1. otherwise clean 2×1-reconstructed Ge(001) under an in-plane strain of −1.5%, reaction PH2* → PH* + H* (decomposition of an adsorbed fragment; the group's H moves to a surface Ge atom that is two bonds from its site, and its P atom bonds to a surface Ge atom that is two bonds from its site) at the two atoms of one dimer (Ge-PH2 and Ge-H), 2.48 nm² cell: RPBE//r²SCAN+rVV10 (remark: not checked against measurements) ΔE to the best-site product found 0.19 eV
2. the reaction SiClF3* → SiF3* + Cl* on Si-terminated tetragonal MoSi2(112): rev-vdW-DF2 (remark: not checked against measurements) reaction energy with each species adsorbed separately -1.20 eV